Computed values

Q: What does rev-vdW-DF2 give for an isolated W adatom on single-layer WS2 (remark: the same calculation in r2SCAN+rVV10 missed its lab check on barriers; the adatom is metastable, as it's lower once it enters or rearranges the surface)?
A: The hopping diffusion barrier in the easiest direction is 0.448 eV.

Task: estimate the DD-RSH-CAM result for interstitial Mg in ferroelectric LiTaO3 (R3c) (remark: a lower state may be missing; the guest may have taken a host atom's site; this method missed its lab check).
Answer: transition level above valence band (+2/+1) 5.97 eV and transition level below conduction band (+2/+1) 0.65 eV

Task: estimate the r²SCAN ΔSCF on r²SCAN+rVV10 geometries result for a surface O atom (bonded to H and Si, and to Hf of the adsorbate; level with the adsorbate-free surface's top heavy atom) beside the adsorbed product of the step O-H* + Hf(OiPr)4 → O-Hf(OiPr)3* + iPrOH on SiO2(101) (α-cristobalite, single SiOH: 4.9 nm⁻²) (θ = 0.61 nm⁻²) (remark: its lab check passed, but had no case like this; the product may have lower forms).
Answer: core-level O 1s binding energy (from the vacuum level of the adsorbate-free surface, calibrated to one measured line) 539.29 eV, core-level O 1s binding-energy shift (relative to the substrate's own line) 1.32 eV, initial-state part of the O 1s shift (relative to the substrate's own line) 1.14 eV and final-state (screening) part of the O 1s shift (relative to the substrate's own line) 0.18 eV

Task: estimate the HSE06 on r²SCAN geometries result for an O atom (bonded to 1 In and 2 Ga; 3.43 Å from the defect) at an O vacancy (charge +2; the missing O was bonded to 2 In and 1 Ga; nearest metals In at 2.2 Å, Ga at 2.9 Å, Zn at 3.2 Å, In at 3.4 Å and Ga at 3.8 Å) in amorphous In-Ga-Zn-O (In:Ga:Zn = 2:1:1) (remark: such values missed their lab check; a learned potential made the glass).
Answer: quadrupole coupling C_Q of ¹⁷O 5.58 MHz